First-principles data

When the cubic BaNiSb (001) surface (P2_13) (10.2-Å-thick slab) is calculated with r2SCAN, the ⟨d_NN⟩ is 2.628 Å, the slab thickness between the outermost nuclei is 8.665 Å and the shortest interatomic distance is 2.390 Å.
We ran r2SCAN on the tetragonal Pd3Pt5 (110) surface (P4/mmm) (9.8-Å-thick slab) and found that its ⟨d_NN⟩ is 2.730 Å, its slab thickness between the outermost nuclei is 7.938 Å and its shortest interatomic distance is 2.682 Å.
We ran r2SCAN on the orthorhombic SbScV (001) surface (Pnma) (12.6-Å-thick slab) and found that its ⟨d_NN⟩ is 2.725 Å, its slab thickness between the outermost nuclei is 11.22 Å and its shortest interatomic distance is 2.569 Å.
We ran PBEsol on the orthorhombic Ce2Ni2Sn (001) surface (Immm) (3.9-Å-thick slab) and found that its ⟨d_NN⟩ is 2.665 Å, its slab thickness between the outermost nuclei is 2.829 Å and its shortest interatomic distance is 2.460 Å.
When the (110) surface of Cd2OSe (Cmc21) (7.2 Å film) is calculated with r2SCAN, the ⟨d_NN⟩ is 2.241 Å, the slab thickness between the outermost nuclei is 7.148 Å and the shortest interatomic distance is 2.083 Å.
We ran r2SCAN on the (11-20) surface of Ag3Cu (P-6m2) (4.2 Å film) and found that its ⟨d_NN⟩ is 2.641 Å, its slab thickness between the outermost nuclei is 2.816 Å and its shortest interatomic distance is 2.319 Å.
When the (110) surface of TiPdZnAl (F-43m) (8.7 Å film) is calculated with r2SCAN, the ⟨d_NN⟩ is 2.591 Å, the slab thickness between the outermost nuclei is 7.468 Å and the shortest interatomic distance is 2.494 Å.
When the orthorhombic ordered Cd0.5Zn0.5O (100) surface (Pna2_1) (8.8-Å-thick slab) is calculated with HSE06, the ⟨d_NN⟩ is 1.961 Å, the slab thickness between the outermost nuclei is 7.049 Å and the shortest interatomic distance is 1.846 Å.
When the monoclinic CuInMgTe3 (010) surface (Cm) (6.6-Å-thick slab) is calculated with HSE06, the ⟨d_NN⟩ is 2.646 Å, the slab thickness between the outermost nuclei is 4.878 Å and the shortest interatomic distance is 2.543 Å.
When the (110) surface of Fe2Al (I41/amd) (5.0 Å film) is calculated with r2SCAN, the ⟨d_NN⟩ is 2.442 Å, the slab thickness between the outermost nuclei is 4.157 Å and the shortest interatomic distance is 2.313 Å.
We ran r2SCAN on the tetragonal Ir2Rh (110) surface (P4/mmm) (7.6-Å-thick slab) and found that its ⟨d_NN⟩ is 2.625 Å, its slab thickness between the outermost nuclei is 5.646 Å and its shortest interatomic distance is 2.602 Å.
We ran HSE06 on the tetragonal AgLaOSe (100) surface (P4/nmm) (10.2-Å-thick slab) and found that its ⟨d_NN⟩ is 2.483 Å, its slab thickness between the outermost nuclei is 8.383 Å and its shortest interatomic distance is 2.208 Å.